Computed values

O on P's site next to S on P's site in zinc-blende GaP (F-43m) (charge +1, spin 1/2, about Cs symmetry, nucleus: P with 4 Ga at 2.34 to 2.37 Å, 6.03 Å from the atom with the most spin) was studied in r²SCAN on HSE06 geometries (remark: this charge is never the stable one; the isotropic part lacks core polarization), where its isotropic hfcc a(³¹P) equals 24.0 MHz and its b(³¹P) (A∥ = a + 2b) equals 4.37 MHz.
Within r²SCAN on HSE06 geometries, a selenium–vacancy defect pair (Se_P–v_In) in InP (charge -1, spin 1/2, about Cs symmetry, nucleus: P with 4 In at 2.56 to 2.57 Å, 4.05 Å from the atom with the most spin) (remark: the isotropic part lacks core polarization) is found to have an isotropic hfcc a(³¹P) of 35.5 MHz and a b(³¹P) (A∥ = a + 2b) of 15.0 MHz.